Simulation summary

DFT-r2SCAN gives BaAg2 (No. 191) (cell and coordinates from the r²SCAN meta-GGA) an average carrier speed at the Fermi level of 7.67 ×10⁵ m/s. DFT-PBEsol predicts that NiAs-type IrSb (cell and coordinates from the r²SCAN meta-GGA) (remark: the lattice has imaginary phonons at 295 K in one or more functionals) has an average carrier speed at the Fermi level of 8.35 ×10⁵ m/s. DFT-HSE06 predicts that SnMo6S8 (No. 148) (cell and coordinates from the r²SCAN meta-GGA) has an average carrier speed at the Fermi level of 2.12 ×10⁵ m/s. LAK predicts that BaSn (Cmcm) (r2SCAN structure, axes c < a < b) has an average carrier speed at the Fermi level of 4.29 ×10⁵ m/s. DFT-HSE06 gives YNiSi (No. 62) (r²SCAN meta-GGA geometry, axes labelled c, a, b from longest to shortest) an average carrier speed at the Fermi level of 5.18 ×10⁵ m/s. DFT-PBEsol gives CsCl-type ScRu (cell and coordinates from the r²SCAN meta-GGA) an average carrier speed at the Fermi level of 6.97 ×10⁵ m/s. DFT-r2SCAN gives LaNiC2 (No. 38) (crystal structure from r²SCAN, cell edges a, b, c in order of increasing length) an average carrier speed at the Fermi level of 3.39 ×10⁵ m/s. DFT-PBEsol gives MoBe12 (No. 139) (cell and coordinates from the r²SCAN meta-GGA) an average carrier speed at the Fermi level of 6.80 ×10⁵ m/s. DFT-r2SCAN predicts that YNi2B2 (C2/c) (r2SCAN structure, axes b < c < a) has an average carrier speed at the Fermi level of 3.81 ×10⁵ m/s. LAK gives B2 RuAl (Pm-3m) (r2SCAN structure) an average carrier speed at the Fermi level of 7.35 ×10⁵ m/s. DFT-PBEsol gives A15 V3Ir (Pm-3n) (r2SCAN structure) an average carrier speed at the Fermi level of 3.72 ×10⁵ m/s. LAK predicts that ZrCuGa (No. 194) (cell and coordinates from the r²SCAN meta-GGA) (remark: the lattice has imaginary phonons at 295 K in one or more functionals) has an average carrier speed at the Fermi level of 4.58 ×10⁵ m/s.